Computed values

crystal; symmetry; system; functional; result
Ir3Th4; I-43d, no. 220; (110) face; r2SCAN meta-GGA; surface energy per unit area 1.20 J/m^2
Ga33O47; Pm, no. 6; temperature: 800; PET-MAD, by classical dynamics at 300 K; coefficient of linear thermal expansion (CLTE) at room temperature from MD simulations using a universal machine-learning potential 8.2 ppm/°C